With HSE06, we obtain for Bi₈Al₇Cr(BO₃)₁₆ in P1 a calculated E_gap of 3.88 eV.

Calculations on Ni₃PtSb₈ in P2/m with r2SCAN yield a magnetic moment of 0.00 μB/atom.